First-principles data

Formula  Symmetry  System  Functional  Remark  Result
phenacite-type germanium nitride  -  substitutional silicon on the germanium site, sublattice concentration 1/12  PBEsol  -  a 8.051 Å; unit cell dimension c 3.083 Å; doped-site bond distance d_avg, averaged over the 4 nearest neighbours 1.756 Å; atomic volume change ΔΩ/Ω0 -1.446 %
YRu2Si2(100) slab  I4/mmm  t_film = 6.2 Å  PBEsol  -  workfunction 4.43 eV
manganese(II) metaphosphate  P-31m  neutral oxygen interstitial, 27-site supercell  PBEsol  -  total magnetic moment per cell 15 Bohr magnetons; maximum site-projected spin moment 4.435 Bohr magnetons
PtPd3Ni2Si3(010) slab  Amm2  t_film = 10.6 Å  PBEsol  -  workfunction 4.78 eV
CdBe4S3Se2(11-20) slab  R3m  t_film = 7.2 Å  PBEsol  -  surface formation energy 0.40 J/m²
Cs2KTeH  P4/mmm  -  r2SCAN  doubtful: it includes the strain energy of another functional's geometry  enthalpy of mixing ΔH_mix from the Pm-3m end members K3TeH and Cs3TeH 34.99 meV/atom
CuPt-ordered Ga2AsSb(11-20) slab  -  t_film = 6.3 Å  PBEsol  -  electron affinity (EA) 4.67 eV
Na6O2BrCl  Fm-3m  neutral sodium vacancy, pure-element reservoirs, 40-atom supercell  SevenNet-0 (machine-learned potential)  -  energy of formation 2.16 eV